| Crystal | Symmetry | Functional | Remark | Energy relative to the I212121 structure [meV/atom] |
|---|---|---|---|---|
| tetragonal PNO | #81 | DFT-HSE06 | doubtful: it includes the strain energy of another functional's geometry | 111.5 |